First-principles data

With rev-vdW-DF2, we obtain for SiH3I_ad → SiH2I_ad + H_ad on PtSi (011) (Si-terminated, axes b < a < c) (remark: not checked against measurements) a reaction energy with each species adsorbed separately of -1.31 eV. Calculations on the recoil ejection of Cl from the surface of hydroxylated monoclinic HfO2(-111), with 2.3 terminal OH and 2.3 bridging OH per nm², then modified (OH replaced by Cl: 0.8 per nm²) (kick along the outward normal to the Cl atom, which has 3 Cl-Hf bonds to the surface and is outermost, 1.31 nm² cell at 0 K, one trajectory after a recoil of 6.254 eV) with r2SCAN molecular dynamics (remark: the fragment may still share charge with the slab where its flight was stopped) yield a restoring force on the chlorine atom at t = 8.8 fs of 1.51 eV/Å, a restoring force on the chlorine atom at t = 19.3 fs of 1.46 eV/Å, a restoring force on the chlorine atom at t = 28.3 fs of 1.17 eV/Å, a restoring force on the chlorine atom at t = 38.8 fs of 0.87 eV/Å and a restoring force on the chlorine atom at t = 50.8 fs of 0.69 eV/Å. Calculations on diffusion of interstitial chlorine in NiSi (Pnma, No. 62) (at the energy minimum Cl displaces one Si atom and sits on its lattice site) with PBEsol on rescaled r2SCAN geometries (remark: not checked against measurements; the small cell strains the interstitial, raising its energy; the small cell strains the saddle, raising its energy; an unconverged hop may be higher; a lower path may have been missed; reaching this path from the most stable site may cost more) yield a migration barrier for 3D diffusion without ZPE correction of 1.44 eV and a ZPE-corrected 3D migration barrier (ZPE from r2SCAN) of 1.44 eV. With HSE06 ΔSCF on r2SCAN+rVV10 geometries, we obtain for a C atom (in C7H5CoO2; bonded to O and Co) of reacted CoCp(CO)2 (inserted into a surface Si-Si bond) on F-terminated Si(100)-(2×1) (one F per dimer atom) (areal coverage of 0.85 per square nanometer) (remark: its lab check passed, but had no case like this; other products may be lower; less sure, as electrons probably drifted into a level that the hole pulls down) a C 1s core-level binding energy (CLBE, from the surface's pre-adsorption vacuum level, aligned to one measured peak) of 292.86 eV. With r2SCAN+rVV10, we obtain for polar orthorhombic Hf0.5Zr0.5O2 (space group 29) with cation-site La at 6.25% and compensating O vacancies on 1.56% of the O sublattice (epitaxially strained to the (001) plane of the polar phase at -3% biaxial strain, in its own lowest-energy orientation, single Hf15Zr15La2O63 SQS) a CN_eff(La) of 6.4, an average bond length of La of 2.385 Å, a CN_eff(Hf) of 6.7, an average bond length of Hf of 2.124 Å, a CN_eff(Zr) of 6.5 and an average bond length of Zr of 2.133 Å. Calculations on H2O on clean IrO2(110) (molecular adsorbate, areal density 0.83 nm⁻²) with RPBE (remark: the thin slab distorts) yield a shortest bond from adsorbate O to surface Ir of 2.15 Å. Calculations on K2Hg7 (P-3m1) (r2SCAN structure) with LAK yield a mean Fermi velocity vF of 7.31 ×10⁵ m/s. With HSE06 on r2SCAN+rVV10 geometries, we obtain for germanium-doped tetragonal-phase ZrO2 (P42/nmc), doping level 6.25% of cation sites (epitaxially strained to the (111) plane of the polar phase at -2% biaxial strain, in its own lowest-energy orientation, single Zr30Ge2O64 SQS) (remark: not checked against measurements) a calculated band gap Eg (counting any defect levels) of 5.81 eV. Calculations on Si3H8* → SiH3SiHSiH3* + H* on the Si-terminated Mo3Si(110) surface with harmonic transition-state theory on r2SCAN+rVV10//rev-vdW-DF2 (remark: the same calculation in rev-vdW-DF2 missed its lab check on barriers; it probably has a faster way to split) yield a lg(k_fwd/s⁻¹) at 200 °C of 9.5, a lg(k_fwd/s⁻¹) at 300 °C of 10.2, a lg(k_fwd/s⁻¹) at 400 °C of 10.7 and a log₁₀ of the surface reaction probability per collision from the gas phase at 300 °C of 0.0. With rev-vdW-DF2, we obtain for AP-stacked bilayer HfS2 along the sliding path from AbC AcB to AbC BaC (+4% in-plane biaxial strain, sites labeled bottom to top, uppercase for anions and lowercase for cations) (remark: not checked against measurements) a lattice constant (fixed at the monolayer value under this strain) of 3.762 Å, a change in electrostatic potential difference across the slab (vacuum above minus vacuum below) of -5.4 mV, a switchable out-of-plane polarization P_2D (half the absolute change in dipole per area) of 0.024 pC/m, a monolayer 2D elastic constant C11 of 65.8 N/m and a monolayer 2D elastic constant C12 of 6.3 N/m. Calculations on the gas-phase reaction TaF4(OtBu) → TaF4(OH) + Me2C=CH2 with r2SCAN-D4//PBE0-D3(BJ) (remark: not checked against measurements) yield a HTS − H_reactants at 298 K, single step of 134.3 kJ mol⁻¹. Calculations on an O vacancy with added N near the interface of amorphous Al2O3 on amorphous InGaZn4O7 (1.9 Å into the amorphous Al2O3 from interface 1) with DFT-HSE06 (remark: one site in one model) yield a net spin moment, q = 0 of 1 Bohr magnetons, a length of the shortest bond formed by the N atom, with Al, charge state 0 of 1.863 Å, an atomic charge of N in the intrinsic atomic orbital basis, charge state 0 of -0.78 e and a largest local magnetic moment by Hirshfeld analysis, on N, charge state 0 of 0.72 Bohr magnetons.